Crystal, Symmetry, System, Functional, Remark, Atomic p spin population ρ_p (PAW sphere) [electrons]
HfO2, Pca21, "Si on Hf's site next to Zr on Hf's site, charge +1, spin 1/2, about C1 symmetry, nucleus: O with 1 Zr at 2.00 Å and 2 Hf at 2.13 to 2.22 Å, 2.84 Å from the atom with the most spin", DFT-HSE06, the electron may be partly the host's own, 0.021